{"formula": "barium strontium zirconium oxide (Ba3SrZr2O8)", "sg": "Amm2", "case": "+3% [001] uniaxial strain", "xc": "GGA-PBEsol", "remark": "doubtful", "hole mass (harmonic mean over directions) [m_e]": 1.796}
{"formula": "scandium aluminum indium oxide (ScAl2InO6)", "sg": "R3", "xc": "GGA-PBEsol", "remark": "doubtful", "hole mass (harmonic mean over directions) [m_e]": 4.762}